Computed values

CuMnPt2O6 [Cmmm], temperature: 300 by r²SCAN+U (remark: without scattering by spins) -> lattice thermal conductivity in its best direction at 300 K by the Boltzmann equation in r2SCAN+U 32.65 W/(m K), mean lattice thermal conductivity with one isotope of each element at 300 K by the Boltzmann equation in r2SCAN+U 23.12 W/(m K), lattice thermal conductivity along a at 300 K by the Boltzmann equation in r2SCAN+U 21.12 W/(m K), lattice thermal conductivity along b at 300 K by the Boltzmann equation in r2SCAN+U 14.91 W/(m K), lattice thermal conductivity along c at 300 K by the Boltzmann equation in r2SCAN+U 32.65 W/(m K)
InAl4Bi2Sb3 [R3m] by HSE06+D3 -> volume 30.1 Å³ per atom